[r²SCAN on r²SCAN+rVV10 geometries] hydrogenated amorphous silicon-carbon alloy (a-SiC:H) with 42 at.% H (model composition Si₄₀C₄₄H₆₀), reaction Si-Si + NH3 → Si-NH2 + H-Si of one molecule with one Si-Si bond, at one 2.39 Å bond picked for a low product, with the attacked Si bonded to 1 H, 2 C and 1 Si, and the leaving Si to 2 C and 2 Si at angles of 95°, 115° and 130° to the bond (remark: barely checked against measurements; the glass is a bond-switching model; other bonds change too; probably about 0.2 eV too low, to judge by coupled cluster on molecules): transition-state energy relative to the gas-phase molecule and pristine glass = 3.50 eV, barrier to reaction from the molecule's energetically most favourable state beside the bond = 3.35 eV
[r²SCAN+rVV10] Si₂Cl₆ adsorbed on the clean InP(110) surface, coverage 0.68 per nm², reacted: split into Si2Cl5 (on P) and Cl (on In), 1 Si-Cl bond opened (remark: this method missed its lab check; other products may be lower): energy change on reactive adsorption of the gas-phase molecule (negative if exothermic) = -1.70 eV
[HSE06 on r²SCAN geometries] amorphous In-Ga-Zn oxide (In:Ga:Zn = 1:1:4), Zn atom (neighbours O at 1.90, 1.91 and 1.98 Å; nearest metal Zn at 2.86 Å; 2.0 Å from the defect) at an O vacancy (charge +1; the missing O was bonded to 4 Zn; nearest metals Zn at 1.8 Å, Zn at 1.9 Å, Zn at 2.0 Å, Zn at 2.3 Å and Ga at 3.5 Å) (remark: not checked against measurements; a learned potential made the glass; the isotropic part lacks core polarization; this form is never the stable one in HSE06): ⁶⁷Zn isotropic hyperfine parameter A_iso = 33.1 MHz, principal ⁶⁷Zn HFCC (smallest in magnitude) = 26.3 MHz, intermediate-magnitude principal value of the ⁶⁷Zn hyperfine tensor = 27.7 MHz, principal ⁶⁷Zn HFCC (largest in magnitude) = 45.5 MHz
[HSE06 (partly with r²SCAN force constants) + T-matrix and Boltzmann transport] C (space group Fd-3m), Te on C's site, charge +2, no free-carrier scattering, 1e20 defects/cm³ (remark: the same calculation in r2SCAN missed its lab check on dopants that give free carriers; from a small supercell, whose images affect the defect strongly): mean phonon relaxation rate due to defect scattering at 4 THz = 9.0 ns⁻¹, mean phonon relaxation rate due to defect scattering at 6 THz = 480 ns⁻¹, mean phonon relaxation rate due to defect scattering at 8 THz = 310 ns⁻¹, mean phonon relaxation rate due to defect scattering at 12 THz = 76 ns⁻¹, mean phonon relaxation rate due to defect scattering at 16 THz = 110 ns⁻¹, mean phonon relaxation rate due to defect scattering at 24 THz = 110 ns⁻¹
[rev-vdW-DF2] reaction Mo(N(CH3)2)* → Mo* + N(CH3)2* on Mo(110) precovered with 10.7 O per nm², 1.12 nm² surface supercell (remark: this method missed its lab check on clean surfaces' barriers; the layer has a lower arrangement that the search missed; the barrier may be too high, as the path starts above the reactants' lowest state; the layer rearranges into a higher form than its reference, and a lower one may exist): E_a of the reverse step, with the products adsorbed apart as the reference = 1.19 eV, difference in gas-referenced transition-state energy between the covered and clean surfaces (covered − clean) = 1.30 eV
[transition-state theory on r²SCAN+rVV10] clean Ru(0001) surface, tricarbonyl(trimethylenemethane)ruthenium adsorbed on a full inhibitor layer of CF3COOH (bound by CF3COOH → C2O2F3* + ½ H2; 6.3 per nm²), 1.57 nm² supercell, gas pressure 10 Pa (remark: not checked against measurements; with estimated vibrations): log10 of the equilibrium fractional coverage of the molecular (non-dissociated) precursor state at 250 °C, ignoring its reactions = -11.0
[LC-ωPBE-D3(BJ)/SMD//B3LYP-D4 with no outer waters and a literature proton hydration energy] proton-assisted ligand exchange of aqueous [HfCl₂(OH)₂(H₂O)₂] with Cl⁻ ([HfCl₂(OH)₂(H₂O)₂] + Cl⁻ + H⁺ ⇌ [HfCl₃(OH)(H₂O)₂] + H₂O) (remark: not checked against measurements, and ωB97M-V/SMD's mean absolute error on binding constants is 8.1 log units): decimal logarithm of the equilibrium constant K at 25 °C = 7.4
[PBE0-D3(BJ)/SMD//B3LYP-D4 with 12 explicit outer waters] aqueous-phase reaction Zr(C₃H₂O₄)(OH)₂(H₂O)₄ → Zr(C₃H₂O₄)(OH)₃(H₂O)⁻ + 2 H₂O + H⁺, ligand, in any protonation state: malonate (remark: the same calculation in ωB97M-V/SMD missed its lab check; the method's mean absolute error on like measurements is 2.2 log units): −log K_a at 25 °C = 1.4
[r²SCAN-D4//ωB97X-D3(BJ)] dissociative electron capture by gaseous YCl₂ to give YCl⁻ and atomic chlorine (remark: not checked against measurements): reaction threshold energy from thermochemistry at 0 K = 4.36 eV
[PBEsol on HSE06 geometries] zinc-blende Si₀.₅Ge₀.₅, Hᵢ–Vac_Si complex, an ordered alloy, charge -2, spin 1/2, about Cs symmetry, nucleus: Si with 4 Ge at 2.40 Å, 6.19 Å from the atom with the most spin, mean of 2 alike (remark: the isotropic part lacks core polarization): A_iso(²⁹Si) = -7.37 MHz, anisotropic ²⁹Si hyperfine constant b (A∥ = a + 2b) = -0.84 MHz
[PBE0-D3(BJ)//ωB97X-D3(BJ)] gas-phase dissociative ionization e⁻ + AlMe2Cl → AlMe2⁺ + Cl + 2 e⁻ (remark: not checked against measurements): reaction threshold energy from thermochemistry at 0 K = 11.35 eV
[B2GP-PLYP-D3(BJ)//ωB97X-D3(BJ)] unimolecular decomposition of SbOCl₂(g) to SbCl₂(g) and O(g) (remark: not checked against measurements): D_0 = 2.85 eV
[rev-vdW-DF2//r²SCAN+rVV10] fluorinated m-ZrO₂(1̄11) with 18.0 F/nm², reaction Zr(acac)2* + F* + Hacac(g) → Zr(acac)3* + HF(g) at a top Zr atom (originally bonded to already come out onto the surface, 6.4 Å from its site, and has 6 F), rebuilt surface, 1.33 nm² simulation cell (remark: not checked against measurements; crowded by its periodic images; includes a rearrangement of the surface; the surface has many rebuilt forms, and lower ones may exist; the surface is metastable, as it has a lower form): ΔE_uptake of the ligand = 0.23 eV
[harmonic transition-state theory on r²SCAN+rVV10//rev-vdW-DF2] CHCO* dissociation into CH* and CO* on Ir(111) (remark: the same calculation in rev-vdW-DF2 missed its lab check on barriers): base-10 logarithm of the forward reaction rate constant in s⁻¹ at 200 °C = 9.9, base-10 logarithm of the forward reaction rate constant in s⁻¹ at 300 °C = 10.5, base-10 logarithm of the forward reaction rate constant in s⁻¹ at 400 °C = 10.9, log₁₀(k_−1/s⁻¹), reverse step, per site with θ = 1 for each reacting adsorbate, T = 300 °C = -3.3
[ωB97M-V/SMD//B3LYP-D4] aqueous cleavage of the Si-Si bond of SiH2(OH)-SiH2BH3⁻ (a cluster model of boron-doped silicon) by OH⁻, 1 M etchant, 3 more waters treated explicitly, associative channel (remark: this method missed its lab check; continuum solvation is poor at so high a charge): electronic energy change from the isolated reactants to the product complex = -171.4 kJ mol⁻¹
[optB88-vdW//r²SCAN+rVV10] amorphous HfO₂ with 6.7 OH/nm², reaction O-[C3H7Cl2Si]* + HfCp(NMe2)3 → O-Hf(C5H5)(NMe2)2* + [C3H7Cl2Si]NMe2* (HfCp(NMe2)3 = (cyclopentadienyl)tris(dimethylamido)hafnium) at a full inhibitor layer of trichloro(propyl)silane (bound by Si(nPr)Cl3 + H* → SiC3H7Cl2* + HCl; 2.5 per nm²), less one molecule per cell,, 1.19 nm² surface unit cell (remark: not checked against measurements; one patch of a glass that a learned potential made; other bonds change too): ΔE_rxn (separated reactants → adsorbed products) = -1.11 eV